Calculated properties

We ran DFT-PBE on a (101̄0)-oriented surface of Zr₂TiN₃ (space group P3̄m1, trigonal) (5.5 Å film) and found that its computed bandgap energy is 0.00 eV.

We ran PBE+D3(BJ) on Hf₂N₂ClBr (space group R3m, rhombohedral) and found that its C13 is 15.64 GPa, its C33 is 46.16 GPa, its C44 is 9.92 GPa and its Hill-averaged Poisson ratio is 0.301.

When Sn₂HfGeO₈ (space group P2/m, monoclinic) is calculated with DFT-PBEsol, the computed bandgap energy is 1.49 eV.

When a (110)-oriented surface of NiPdMn₂ (space group P4/mmm, tetragonal) (6.1 Å film) is calculated with PET-OMat-S (machine-learned potential), the surface energy σ is 1.59 J m-2.